Simulation summary

Calculations on gaseous WF2Cl⁻ (triplet, anion of: chlorodifluorotungsten) with ωB97X-D3(BJ) yield a W-F distance (center to ligand) of 1.900 Å, a W-Cl distance of 2.308 Å, a Cl-W-F angle of 124 degrees and a F-W-F angle of 112 degrees. Calculations on the activated complex in the gas-phase reaction between WF6 and SiH(OSiH3)3 yielding WHF5 and SiF(OSiH3)3 (singlet path; second reactant: a molecular model of a hydride; surface modeled: silica) with ωB97X-D3(BJ) yield a W-F distance (breaking bond) of 2.07 Å, a W-F Mayer bond order (breaking bond) of 0.52, a Si-H distance (breaking bond) of 1.64 Å, a Si-H Mayer bond order (breaking bond) of 0.42, a W-H distance (forming bond) of 1.81 Å and a W-H Mayer bond order (forming bond) of 0.51. With ωB97X-D3(BJ), we obtain for the gas-phase conversion of WF6 to W(SiHCl2)F5 via silylation by SiH2Cl2 with release of HF a W-F distance (reacting bond in the first reactant) of 1.84 Å, a W-F Mayer bond order (reacting bond in the first reactant) of 1.09, a Hirshfeld charge on the W in the first reactant of 0.99 e, a H-Si distance (reacting bond in the second reactant) of 1.47 Å and a H-Si Mayer bond order (reacting bond in the second reactant) of 0.94. Calculations on the homogeneous gas reaction WOF4 + SiCl2 → WO(SiCl2F)F3 (bond insertion) with ωB97X-D3(BJ) yield a W-F distance (broken bond, in the product) of 3.49 Å, a W-F Mayer bond order (broken bond, in the product) of 0.00, a W-Si distance (new bond in the product) of 2.56 Å, a W-Si Mayer bond order (new bond in the product) of 0.86, a Si-F distance (new bond in the product) of 1.59 Å and a Si-F Mayer bond order (new bond in the product) of 1.18. Calculations on gaseous WFCl⁻ (quartet, anion of: chlorofluorotungsten) with ωB97X-D3(BJ) (remark: a ground state's spin is unsure) yield a W-F distance of 1.933 Å, a W-Cl distance of 2.350 Å and a Cl-W-F angle of 180 degrees.